{"formula": "O vacancy with added N near the interface of amorphous SiO2 on β-Ga2O3(-201)", "case": "1.0 Å into β-Ga2O3 from interface 1", "xc": "HSE06", "remark": "one site in one model; shallow levels aren't counted; the passivant doesn't stay bonded at the defect; includes a wider rearrangement of the stack; probably a metastable form; a more oxidized form may be more stable; its depth differs with its charge", "stable charge state q for E_F at conduction-band minimum of β-Ga2O3 [e]": -1}